Computed values

| Compound | Symmetry | Functional | Result |
|---|---|---|---|
| RbLi2F3 | I4/mmm | WC | lowest optical phonon at the zone centre (negative if imaginary) 67.17 cm⁻¹ |
| CdHg2SeTe2 | Imm2 | MACE-MPA-0 (machine-learned potential) | lowest optical phonon at the zone centre (negative if imaginary) 23.91 cm⁻¹ |
| Ca3Pd2Au7 | C2/m | PET-MAD-S 1.6 (machine-learned potential) | lowest optical phonon at the zone centre (negative if imaginary) 39.55 cm⁻¹ |
| CaPd4P2 | P42/mnm | PBEsol | lowest optical phonon at the zone centre (negative if imaginary) 68.03 cm⁻¹ |
| NbMo8 | I4/mmm | PBEsol | lowest optical phonon at the zone centre (negative if imaginary) 145.6 cm⁻¹ |
| CaAg4ZnGa2 | R-3m | PET-OMAD-S (machine-learned potential) | lowest optical phonon at the zone centre (negative if imaginary) 39.74 cm⁻¹ |
| Ti4InC2P | P-6m2 | PET-OMat-S (machine-learned potential) | lowest optical phonon at the zone centre (negative if imaginary) 74.45 cm⁻¹ |
| Sc3Au2Ga4 | C2/m | PBEsol | lowest optical phonon at the zone centre (negative if imaginary) 40.20 cm⁻¹ |
| IrAg2CuAl4 | P3m1 | PBEsol | lowest optical phonon at the zone centre (negative if imaginary) 40.13 cm⁻¹ |
| HfNb2Sn | P21/m | PBEsol | lowest optical phonon at the zone centre (negative if imaginary) 40.11 cm⁻¹ |
| Ca2Hf3O8 | C2/m | PBEsol | lowest optical phonon at the zone centre (negative if imaginary) 90.12 cm⁻¹; mean electronic relative permittivity 3.864; long-wavelength refractive index (mean over directions) 1.966 |
| LaPdSi | I41md | PET-OMAD-S (machine-learned potential) | lowest optical phonon at the zone centre (negative if imaginary) 64.96 cm⁻¹ |